First-principles data

rev-vdW-DF2 predicts that trifluoroacetylacetone (enol) adsorbed on bare NiSi(010), in the setting Pnma, whose b is the shortest axis (coverage 0.89 per nm², intact) (remark: not checked against measurements; may include a relaxation of the slab itself; the thin slab distorts; the surface is metastable, as it has a lower form) has an adsorption energy (negative if bound) of -2.44 eV.